DFT results

C14H18Cu2N2O14 (#2) by r2SCAN+rVV10 -> effective density of states in the valence band at 300 K 1.6e+21 cm^-3, energy offset ΔE to the next same-spin valence band 0.43 eV
Fe2HfSnO6 (#1) by r2SCAN+U -> effective density of states in the valence band at 300 K 1.3e+21 cm^-3, energy offset ΔE to the next same-spin valence band 1.13 eV, magnitude of the VBM offset between spin channels 0.03 eV
Na4Sc3PuS8 (R-3m) by r2SCAN meta-GGA -> effective density of states in the valence band at 300 K 3.4e+20 cm^-3, energy offset ΔE to the next same-spin valence band 0.00 eV, magnitude of the VBM offset between spin channels 1.44 eV
TlCaVBr6 (#15) by r2SCAN+U+rVV10 -> effective density of states in the valence band at 300 K 1.5e+19 cm^-3, energy offset ΔE to the next same-spin valence band 0.27 eV, magnitude of the VBM offset between spin channels 0.00 eV
K3AgPu2S6 (#12) by r2SCAN+rVV10 -> effective density of states in the valence band at 300 K 3.1e+20 cm^-3, energy offset ΔE to the next same-spin valence band 0.04 eV, magnitude of the VBM offset between spin channels 0.33 eV
Co2FePaO6 (R3) by r2SCAN+U -> effective density of states in the valence band at 300 K 8.2e+20 cm^-3, energy offset ΔE to the next same-spin valence band 0.00 eV, magnitude of the VBM offset between spin channels 0.04 eV
Tl2ReF7 (#15) by r2SCAN meta-GGA -> effective density of states in the valence band at 300 K 1e+21 cm^-3, energy offset ΔE to the next same-spin valence band 0.00 eV, magnitude of the VBM offset between spin channels 1.98 eV
SrUVO6 (#149) by r2SCAN+U -> effective density of states in the valence band at 300 K 5.9e+20 cm^-3, energy offset ΔE to the next same-spin valence band 1.34 eV, magnitude of the VBM offset between spin channels 1.44 eV
Fe2(OH)3Cl (C2/m) by r2SCAN+U -> effective density of states in the valence band at 300 K 1.1e+21 cm^-3, energy offset ΔE to the next same-spin valence band 0.34 eV, magnitude of the VBM offset between spin channels 0.36 eV
NaCd2PuO6 (#146) by r2SCAN meta-GGA -> effective density of states in the valence band at 300 K 1.6e+20 cm^-3, energy offset ΔE to the next same-spin valence band 0.21 eV, magnitude of the VBM offset between spin channels 0.07 eV
MgV2O4 (#1) by r2SCAN+U -> effective density of states in the valence band at 300 K 6.5e+20 cm^-3, energy offset ΔE to the next same-spin valence band 0.01 eV, magnitude of the VBM offset between spin channels 0.10 eV
Fr2NaVCl6 (#225) by r2SCAN+U+rVV10 -> effective density of states in the valence band at 300 K 5.4e+20 cm^-3, energy offset ΔE to the next same-spin valence band 0.02 eV, magnitude of the VBM offset between spin channels 0.78 eV
ZnVO3 (#2) by r2SCAN+U -> effective density of states in the valence band at 300 K 3.6e+20 cm^-3, energy offset ΔE to the next same-spin valence band 0.26 eV, magnitude of the VBM offset between spin channels 1.87 eV
CsNaMoBr6 (#149) by r2SCAN+U+rVV10 -> effective density of states in the valence band at 300 K 2.4e+20 cm^-3, energy offset ΔE to the next same-spin valence band 0.13 eV, magnitude of the VBM offset between spin channels 0.28 eV
Ba2TcF8 (#12) by r2SCAN meta-GGA -> effective density of states in the valence band at 300 K 1.6e+21 cm^-3, energy offset ΔE to the next same-spin valence band 0.00 eV, magnitude of the VBM offset between spin channels 1.63 eV
InAlVF6 (P312) by r2SCAN+U -> effective density of states in the valence band at 300 K 1.4e+21 cm^-3, energy offset ΔE to the next same-spin valence band 0.00 eV, magnitude of the VBM offset between spin channels 2.02 eV
AmS2O9 (P-1) by r2SCAN meta-GGA -> effective density of states in the valence band at 300 K 7.8e+20 cm^-3, energy offset ΔE to the next same-spin valence band 0.06 eV, magnitude of the VBM offset between spin channels 0.02 eV
CoMnGaO4 (P4122) by r2SCAN+U -> effective density of states in the valence band at 300 K 1.6e+20 cm^-3, energy offset ΔE to the next same-spin valence band 0.22 eV, magnitude of the VBM offset between spin channels 1.49 eV
Ni2Mn3O8 (#31) by r2SCAN+U -> effective density of states in the valence band at 300 K 9.1e+20 cm^-3, energy offset ΔE to the next same-spin valence band 0.00 eV, magnitude of the VBM offset between spin channels 0.01 eV
Cu(C3H4O3N)2·2H2O (#2) by r2SCAN+rVV10 -> effective density of states in the valence band at 300 K 6.8e+20 cm^-3, energy offset ΔE to the next same-spin valence band 0.66 eV, magnitude of the VBM offset between spin channels 0.22 eV
Rb4NpPu3S8 (#166) by r2SCAN+rVV10 -> effective density of states in the valence band at 300 K 4.3e+19 cm^-3, energy offset ΔE to the next same-spin valence band 0.04 eV, magnitude of the VBM offset between spin channels 2.00 eV
Ag3UI2Cl6 (C2/m) by r2SCAN+U -> effective density of states in the valence band at 300 K 4.7e+19 cm^-3, energy offset ΔE to the next same-spin valence band 0.10 eV, magnitude of the VBM offset between spin channels 0.01 eV
K3AgU3S8 (#166) by r2SCAN+rVV10 -> effective density of states in the valence band at 300 K 4.4e+20 cm^-3, energy offset ΔE to the next same-spin valence band 0.00 eV, magnitude of the VBM offset between spin channels 0.58 eV
K3Y2NpTe6 (#12) by r2SCAN+rVV10 -> effective density of states in the valence band at 300 K 1.1e+19 cm^-3, energy offset ΔE to the next same-spin valence band 0.20 eV, magnitude of the VBM offset between spin channels 0.64 eV
K2PaU2Se6 (#12) by r2SCAN+rVV10 -> effective density of states in the valence band at 300 K 9.2e+20 cm^-3, energy offset ΔE to the next same-spin valence band 0.00 eV, magnitude of the VBM offset between spin channels 2.15 eV
NaAg2EuF8 (#97) by r2SCAN meta-GGA -> effective density of states in the valence band at 300 K 9e+20 cm^-3, energy offset ΔE to the next same-spin valence band 0.00 eV, magnitude of the VBM offset between spin channels 0.53 eV
V4OF11 (#5) by r2SCAN+U -> effective density of states in the valence band at 300 K 3.8e+20 cm^-3, energy offset ΔE to the next same-spin valence band 0.01 eV
NH4NiPO4·6H2O (#31) by r2SCAN+U+rVV10 -> effective density of states in the valence band at 300 K 1.2e+20 cm^-3, energy offset ΔE to the next same-spin valence band 0.00 eV, magnitude of the VBM offset between spin channels 0.26 eV
Mn3PtO8 (#166) by r2SCAN+U+rVV10 -> effective density of states in the valence band at 300 K 1.9e+20 cm^-3, energy offset ΔE to the next same-spin valence band 0.10 eV, magnitude of the VBM offset between spin channels 0.29 eV
K2PbCu(NO2)6 (#69) by r2SCAN meta-GGA -> effective density of states in the valence band at 300 K 4.3e+19 cm^-3, energy offset ΔE to the next same-spin valence band 1.30 eV, magnitude of the VBM offset between spin channels 0.22 eV
Mn2GeO4 (Imma) by r2SCAN+U -> effective density of states in the valence band at 300 K 2.3e+20 cm^-3, energy offset ΔE to the next same-spin valence band 0.48 eV, magnitude of the VBM offset between spin channels 0.01 eV
LiY2CrO6 (#14) by r2SCAN+U -> effective density of states in the valence band at 300 K 2.4e+20 cm^-3, energy offset ΔE to the next same-spin valence band 0.00 eV, magnitude of the VBM offset between spin channels 0.53 eV